Simulation summary

| crystal | space group | functional | remark | energy of mixing from ScCu2Al3 and ScCu2Ga3 in the P6/mmm structure [meV/atom] |
|---|---|---|---|---|
| Sc2Cu4AlGa5 | Cmmm | PET-OMat-S (machine-learned potential) | doubtful: the cell and its end members may not have kept one structure | -7.383 |
| Sc₂Cu₄Al₅Ga | Cmmm | mBEEF | doubtful: it includes the strain energy of another functional's geometry | -8.055 |
| ScCu₂AlGa₂ | Cccm | HSE06 | doubtful: the cell and its end members may not have kept one structure | -12.07 |